With r2SCAN meta-GGA, we obtain for ScZr$_{2}$Ni$_{2}$ (C2/m, #12) an occupation n_3d per Sc atom of 1.8, an occupied Sc 3d band center relative to the Fermi level of -1.47 eV, an occupation n_4d per Zr atom of 3.2, an occupied Zr 4d band center relative to the Fermi level of -1.97 eV, an occupation n_3d per Ni atom of 8.8 and an occupied Ni 3d band center relative to the Fermi level of -2.40 eV.
Calculations on As$_{2}$O$_{3}$ (P2$_{1}$, #4) with r²SCAN+rVV10 yield a distance to the convex hull of 8 meV per atom, a cohesive energy of the solid of 4.23 eV per atom and a calculated density of 4.14 g/cm3. Experimentally, As2O3 (amorphous) has a density of 3.738 g/cm³ (298 K). Experimentally, As2O3 (arsenolite, Fd-3m) has a cohesive energy of 4.1007 eV per atom (0 K).
Calculations on NdSI (R-3m, #166) with r²SCAN+rVV10 (remark: 4f levels left out) yield a distance to the convex hull of 0.0 meV per atom, a calculated density of 4.97 g/cm3 and a ΔE$_{f}$ with SOC of -2.071 eV per atom. Experiment gives NdSI (R-3m) a density of 5.01 g/cm³ (rhombohedral, X-ray density).
Calculations on Sm$_{2}$Ru$_{3}$Ge$_{5}$ (Ibam, #72) with r2SCAN meta-GGA yield an occupation n_5d per Sm atom of 2.2, an occupied Sm 5d band center relative to the Fermi level of -2.81 eV, an occupation n_4d per Ru atom of 7.5, an occupied Ru 4d band center relative to the Fermi level of -2.48 eV, an occupation n_4s per Ge atom of 1.3 and an occupied Ge 4s band center relative to the Fermi level of -9.13 eV.
Calculations on Ag5Te4 (I4/m) with r2SCAN meta-GGA yield a minimum Ag–Te interatomic distance of 2.88 Å.
Calculations on BaAgBiTe$_{3}$ (P2$_{1}$/m, #11) with r²SCAN shifted to the HSE06 gap + spin-orbit coupling yield a n$_{∞}$ of 3.56, an ε$_{inf}$ of 12.7, a refractive index n (λ = 589 nm) of 4.07, a birefringence Δn at long wavelengths of 0.304, a birefringence (λ = 589 nm) of 0.517 and an energy at which direct absorption first reaches 1 per micrometre of 1.03 eV.
Calculations on WTe$_{2}$I (Pmmn, #59) with HSE06 hybrid DFT yield a calculated band gap in the presence of spin-orbit coupling of 0.00 eV.
Calculations on Ba$_{2}$ZnV$_{2}$O$_{8}$ (P2$_{1}$/c, #14) with r²SCAN shifted to the HSE06 gap yield a n$_{c}$(589 nm) of 1.96, a n$_{b}$(589 nm) of 1.99 and a n$_{a}$(589 nm) of 1.99.
With r2SCAN meta-GGA, we obtain for Tc$_{4}$Si$_{7}$ (P-4c2, #116) a calculated density of 6.58 g/cm3. When TcSi1.750 (alloy, P-4c2) is measured, the density is 6.605 g/cm³ (X-ray).
With r2SCAN meta-GGA, we obtain for CuVS2 (P63/mmc) a hydrostatic pressure coefficient of the energy gap of -18.4 meV/GPa, a calculated dE_g/d ln V of 1.10 eV, a logarithmic derivative of the magnetic moment with respect to volume of 5.79 and a bulk modulus (K) of 59.8 GPa.
Calculations on La$_{6}$Ge$_{3}$TeSe$_{2}$ (C2/m, #12) with r²SCAN+rVV10 yield a solar-weighted absorptance of an optically thick sample of 64 %, a daylight transmittance of a 10 nm film of 48 %, a hyperbolic window width of 0.00 eV and an interband ε$_{2}$ averaged over 800–2500 nm of 13.
Calculations on CsLiReBr$_{6}$ (P-31c, #163) with r²SCAN+rVV10 yield a net magnetization of 0.00 μB/atom.